Computed values

Compound & Space group & Functional & Average volume per atom [Å3/atom] \\
\hline
KLaGeS4 & P2_1 & r2SCAN+rVV10 & 26 \\
PbSc2Se4 & Pnma & r2SCAN+rVV10 & 24 \\